Calculated properties

Q: What does PBEsol on HSE06 geometries give for substitutional Pd (Pd_Si) in Si (charge -1, spin 1/2, about C1 symmetry, nucleus: Si with 3 Si at 2.34 to 2.37 Å and 1 Pd at 2.35 Å, 2.35 Å from the atom with the most spin) (remark: not the lowest state that a search found; the ground state is unsure)?
A: The Voronoi spin population of the atom is 0.118 electrons.

Q: What does PBEsol on HSE06 geometries give for a vacancy–B defect pair (V_C–B_C) in 4H-SiC (4H polytype, charge 0, spin 1/2, on the quasi-cubic site of C and the quasi-cubic site of C, about C1 symmetry, nucleus: Si with 3 C at 1.85 to 1.91 Å, with the most spin)?
A: The Voronoi spin population of the atom is 0.189 electrons.

Q: What does HSE06 give for Mn incorporated on the Hf sublattice (Mn_Hf) in m-HfO₂ (charge +2, spin 5/2, about C1 symmetry, nucleus: Mn with 6 O at 1.83 to 2.05 Å, part of the defect and with the most spin)?
A: The Voronoi spin population of the atom is 2.956 electrons, the site-projected net spin of s character (PAW sphere) is 0.015 electrons, the local p-channel spin population (PAW-sphere projection) is 0.022 electrons and the d-orbital spin population in the atom's PAW sphere is 2.914 electrons.